[DFT-PBE] tetragonal Sr2MgWO6, (001) in-plane biaxial strain of -3.6%, no out-of-plane cell relaxation (remark: doubtful): me* = 1.23 m0
[MACE-MPA-0 (machine-learned potential)] Ir1 Ni1 Pt2 Si4 (Pm): volume = 14.3 Å³/atom
[r2SCAN+rVV10] Al1 In1 N3 Y1 (P3m1): B0 = 199 GPa
[DFT-PBE] O6 Ti1 Y3 (Cm): density of states within about 0.2 eV of the Fermi energy = 0.261 states/eV per atom, spin polarization ratio near the Fermi energy = 67.79 %, largest single-site spin moment (m_max) = 0.442 μ_B
[PET-MAD-S 1.6 (machine-learned potential)] Zr3WMo2N6 (P3m1), at 15 GPa: volume = 10.6 Å³/atom
[DFT-PBE] ordered Si0.5Ge0.5 (P63/mmc): longitudinal wave velocity of the polycrystalline aggregate = 4.869 km/s, polycrystalline transverse sound velocity = 2.447 km/s, Debye temperature ΘD from the average sound velocity = 308.5 K
[rev-vdW-DF2] Bi1 Cl1 Mn2 (P4mm): largest single-site spin moment (m_max) = 3.392 μ_B
[DFT-PBEsol] Ti4CN3 (C2/m): shortest N–X distance (X in the first shell) = 2.109 Å, maximum distance from N to its first-shell neighbors = 2.128 Å